Calculated properties

When a nearest-neighbor V_O–Ga_Hf pair in hafnium zirconate (HfZrO4) [Pc] (polar orthorhombic phase, alternating Hf/Zr (001) layers, charge state -3, O site coordinated by 2 Hf (2.04–2.14 Å) and 1 Zr (2.17 Å)) is calculated with r2SCAN meta-GGA (remark: such values missed their lab check, which had only other elements; the frozen core may make Hf's shifts 10 to 20% too large), the Hf 4f XPS binding energy shift from the pristine host (initial-state approximation, one atom 2.8 Å away from the defect center) is -0.64 eV and the Hf 4f XPS binding energy shift from the pristine host (initial-state approximation, one atom 4.0 Å away from the defect center) is -0.63 eV.

We ran r2SCAN meta-GGA on a nearest-neighbor Y_Hf–C_O pair in monoclinic hafnium(IV) oxide (q = +3, 3-fold coordinated O site, host O–Hf bond lengths 2.04–2.14 Å) (remark: such values missed their lab check, which had only other elements) and found that its Hf 4f XPS binding energy shift from the pristine host (initial-state approximation, one atom 2.5 Å away from the defect center) is 0.65 eV, its Hf 4f XPS binding energy shift from the pristine host (initial-state approximation, one atom 2.7 Å away from the defect center) is 0.68 eV, its Hf 4f XPS binding energy shift from the pristine host (initial-state approximation, one atom 3.5 Å away from the defect center) is 0.66 eV and its Hf 4f XPS binding energy shift from the pristine host (initial-state approximation, one atom 4.4 Å away from the defect center) is 0.83 eV.